SrNb4O6 [P4/mmm] by r²SCAN -> elastic constant C11 467 GPa, elastic constant C12 99.2 GPa, elastic constant C13 103 GPa, elastic constant C33 314 GPa, elastic constant C44 83.1 GPa, elastic constant C66 116 GPa
YSbO4 [P-1] by r²SCAN -> elastic constant C24 -14.9 GPa, elastic constant C25 -2.5 GPa, elastic constant C26 1.6 GPa, elastic constant C34 -14.4 GPa, elastic constant C35 -1.0 GPa, elastic constant C36 -4.2 GPa